| crystal | symmetry | system | functional | result |
|---|---|---|---|---|
| GaAl2Sb3 | C2221, orthorhombic | - | CAM-B3LYP | theoretical min. direct gap 3.792 eV |
| Cd5SSe3Te | R3m, rhombohedral | -2.4% uniaxial strain along [11-20] | DFT-PBEsol | elastic strain energy 2.192 meV per atom; longitudinal stress in uniaxial tension (+) or compression (−) -1.040 GPa |
| Hf2InN2 | P2/m, monoclinic | - | HSE06+D3(BJ) | theoretical energy gap 0.0 eV |
| SrMgS2 | P4/mmm | - | rMGGAC | orientationally averaged effective hole mass (harmonic average) 0.544 m_0 |